When bis(1-dimethylamino-2-propoxo)nickel adsorbed on methylated amorphous SiO2 (a model of SiOCH), with 2.8 Si-CH3 and 1.4 OH per nm² (1.45 nm² cell, gas at 10 Pa) is calculated with transition-state theory on rev-vdW-DF2//r2SCAN+rVV10 (remark: not checked against measurements; one patch of a glass that a learned potential made; the slab may have a lower form), the log10 of the equilibrium fractional coverage by the intact molecule, ignoring reactions (250 °C) is -3.9.